crystal  space group  case  functional  result  experiment
AlB2-type HfB2  P6/mmm  (11-20) surface, 10.9 Å film  PBEsol  DOS within ~0.2 eV of E_F 0.424 states/eV per atom  -
MoReS2Te2 (110)  Imm2  slab thickness = 15.0 Å  RPBE  work function φ 4.44 eV  -
Cu2InAlO4  C2/m  Pd substituting for Cu, 25% Pd  PBE  total magnetization of the cell 0.954 μB; largest on-site spin moment 0.395 μB  -
wurtzite InAs  P63mc  (10-10) surface, 18.7 Å film  PBEsol  E_vac − E_VBM 4.85 eV  InAs (F-43m): ionisation energy = 5.31 eV (photothreshold)